Simulation summary

At the HSE06 hybrid DFT level, Te on Se's site in rock-salt PbSe (Fm-3m) (with the pure elements as reservoirs) (remark: not checked against measurements) shows a midgap formation energy of 0.47 eV, a most stable charge state with the Fermi level at midgap of 0.00 e and a formation energy in the 0 charge state with the Fermi level at the valence band maximum of 0.47 eV.

According to r²SCAN+rVV10 with HSE06 band edges, lead replacing germanium (PbGe) in ordered GeSe$_{0.25}$S$_{0.75}$ (P$\bar{1}$, #2) (an ordered alloy, on the 2i site with 3 S neighbours at a mean 2.44 Å, with the pure elements as reservoirs) (remark: not checked against measurements) has a midgap formation energy of -0.72 eV and a most stable charge state with the Fermi level at midgap of 0.00 e.

According to HSE06 hybrid DFT, arsenic replacing oxygen (AsO) in Pb$_2$ZrTiO$_6$ (R3m, #160) (on the 9b site with 1 Zr + 1 Ti + 1 Pb neighbours at a mean 2.19 Å, with the pure elements as reservoirs) (remark: not checked against measurements) has a midgap formation energy of 5.47 eV, a most stable charge state with the Fermi level at midgap of 5 e, a formation energy in the +5 charge state with the Fermi level at the valence band maximum of -4.33 eV, a formation energy in the +3 charge state with the Fermi level at the valence band maximum of -0.03 eV and a formation energy in the -1 charge state with the Fermi level at the valence band maximum of 8.74 eV.

According to rev-vdW-DF2 with HSE06 band edges, cobalt in an interstitial position ($\mathrm{Co_{i}}$) in hafnon (HfSiO$_4$) (with the pure elements as reservoirs) (remark: a lower state may be missing; not checked against measurements) has a midgap formation energy of 3.79 eV and a most stable charge state with the Fermi level at midgap of 1 e.

At the r²SCAN with HSE06 band edges level, Se on O's site in alpha-TeO2 (P41212) (in the growth that favours it most, with chemical potentials relative to the elements of -0.02 eV for Se and -1.58 eV for O) (remark: not checked against measurements) shows a midgap formation energy of 1.74 eV.

At the rev-vdW-DF2 with HSE06 band edges level, boron in an interstitial position ($\mathrm{B_{i}}$) in orthorhombic Sb$_2$Se$_3$ (with the pure elements as reservoirs) (remark: a lower state may be missing; not checked against measurements) shows a midgap formation energy of 0.86 eV and a most stable charge state with the Fermi level at midgap of 1 e.

At the r²SCAN with HSE06 band edges level, zinc replacing niobium (ZnNb) in B-Nb$_2$O$_5$ (with the pure elements as reservoirs) (remark: not checked against measurements) shows a midgap formation energy of 8.01 eV and a most stable charge state with the Fermi level at midgap of -3 e.

According to rev-vdW-DF2 with HSE06 band edges, Mn on Ge's site in alpha-quartz GeO2 (P3121) (with the pure elements as reservoirs) (remark: not checked against measurements) has a midgap formation energy of 0.73 eV and a most stable charge state with the Fermi level at midgap of 1 e.

At the HSE06 hybrid DFT level, Sb on Se's site in rhombohedral Bi2Se3 (R-3m) (on the 6c site with 3 Bi neighbours at a mean 2.85 Å, with the pure elements as reservoirs) (remark: not checked against measurements) shows a midgap formation energy of 1.34 eV, a most stable charge state with the Fermi level at midgap of -1 e and a formation energy in the -1 charge state with the Fermi level at the valence band maximum of 1.76 eV.

At the r²SCAN with HSE06 band edges level, boron in an interstitial position ($\mathrm{B_{i}}$) in ZrSiO$_4$ (I4$_1$/amd, #141) (with the pure elements as reservoirs) (remark: a lower state may be missing; an unsure finite-size correction; not checked against measurements) shows a midgap formation energy of 1.42 eV and a most stable charge state with the Fermi level at midgap of 3 e.

At the rev-vdW-DF2 with HSE06 band edges level, hafnium replacing aluminum (HfAl) in luzonite Ga$_{0.75}$Al$_{0.25}$As (an ordered alloy, with the pure elements as reservoirs) (remark: not checked against measurements) shows a midgap formation energy of 1.25 eV and a most stable charge state with the Fermi level at midgap of 1 e.

At the rev-vdW-DF2 with HSE06 band edges level, ruthenium in an interstitial position ($\mathrm{Ru_{i}}$) in ordered ZnSe$_{0.25}$S$_{0.75}$ (P$\bar{4}$3m, #215) (an ordered alloy, with the pure elements as reservoirs) (remark: a lower state may be missing; not checked against measurements) shows a midgap formation energy of 3.75 eV and a most stable charge state with the Fermi level at midgap of 1 e.

According to r²SCAN+rVV10 with HSE06 band edges, interstitial Ta in Al2SbAs (P-4m2) (an ordered alloy, with the pure elements as reservoirs) (remark: a lower state may be missing; not checked against measurements) has a midgap formation energy of 2.77 eV and a most stable charge state with the Fermi level at midgap of 2 e.

At the r²SCAN with HSE06 band edges level, calcium replacing titanium (CaTi) in cubic SrTiO$_3$ (with the pure elements as reservoirs) (remark: not checked against measurements) shows a midgap formation energy of 4.89 eV and a most stable charge state with the Fermi level at midgap of -2 e.

At the r²SCAN with HSE06 band edges level, zirconium replacing indium (ZrIn) in ordered In$_{0.25}$Al$_{0.75}$P (P$\bar{4}$3m, #215) (an ordered alloy, with the pure elements as reservoirs) (remark: not checked against measurements) shows a midgap formation energy of -0.18 eV and a most stable charge state with the Fermi level at midgap of 1 e.

According to rev-vdW-DF2 with HSE06 band edges, fluorine in an interstitial position ($\mathrm{F_{i}}$) in Aurivillius-phase SrBi$_2$Ta$_2$O$_9$ (Cmc2$_1$, #36) (with the pure elements as reservoirs) (remark: a lower state may be missing; not checked against measurements) has a midgap formation energy of -1.38 eV and a most stable charge state with the Fermi level at midgap of -1 e.